Simulation summary

Task: estimate the r²SCAN+rVV10 result for a single W adatom on Ta(110) under 1.5% of biaxial compression.
Answer: shortest interatomic distance to Ta at the top of the lowest hopping barrier 2.43 Å, transition-state height above the clean surface's topmost atom, for the lowest-barrier hop 1.81 Å, Bader partial charge at the lowest-barrier hop's transition state -0.56 e and absolute value of the Hirshfeld-projected spin moment on the adatom, easiest-hop TS 0.22 μB